GaAlSb2 (R3m), (11-20) surface, 8.7 Å film / DFT (PBEsol) / E<sub>surf</sub>: 0.59 J/m²
rhombohedral WSeTe (R3m), freestanding sheet, 2 layers / DFT-LDA / calculated electronic band gap: 0.83 eV
orthorhombic TiSnGe4Si2O16 (Pmm2) / SCAN / harmonic average of the effective mass of holes over crystal directions: 1.392 m₀
monoclinic Ga<sub>2</sub>AlBNP<sub>3</sub> (Pm) / MACE-MPA-0 (machine-learned potential) / volume: 15.9 Å³/atom
zincblende GeC, point defect N<sub>C</sub>, 1 in 16 / PBE+D3 (remark: doubtful: it includes the strain energy of another functional's geometry) / energy of substitution: 0.33 eV
cubic AlCuCo (F-43m) / DFT (PBE) / magnetic moment: 0.21 μ_B/atom
PtHg4 (Im-3m), Ni substituting for Pt, 1 in 5 / DFT (PBEsol) / DOS within ~0.4 eV of E<sub>F</sub>: 0.212 states/eV per atom
tetragonal In<sub>2</sub>FeS<sub>4</sub> (I4<sub>1</sub>/amd), point defect Cl<sub>S</sub>, 1 in 16 / DFT (PBEsol) / unit-cell parameter a: 7.442 angstrom / unit-cell parameter c: 10.52 angstrom / avg. dopant–NN distance: 2.329 angstrom / volumetric strain based on volume per atom: 0.691 %
ZrTiO4 (Pmma), (100) surface, 9.7 Å film / r2SCAN meta-GGA / EA: 4.05 eV
trigonal AlMn<sub>8</sub>Nb<sub>2</sub>Zr (P3m1) / SevenNet-0 (machine-learned potential) / volume: 13.3 Å³/atom
triclinic In<sub>6</sub>PAs<sub>5</sub> (P1), point defect V<sub>As</sub><sup>0</sup> (site 2 of 5), 24-atom cell, from the pure elements / DFT-LDA (remark: doubtful: it includes the strain energy of another functional's geometry) / formation energy E<sub>f</sub>: 2.64 eV
In3GaTeSe3 (P3m1) / MACE-MPA-0+D3(BJ) (machine-learned potential) / elastic stiffness constant C<sub>44</sub>: 7.87 GPa